Simulation summary

| crystal | symmetry | system | theory | average outward breathing displacement of the defect's nearest neighbours [Å] | maximum host-atom displacement Δr_max [Å] |
|---|---|---|---|---|---|
| indium gallium aluminum nitride (InGaAl2N4) | P3m1, no. 156 | neutral In vacancy (V_In) (site 2 of 2), supercell of 48 atoms | r2SCAN | 0.056 | 0.158 |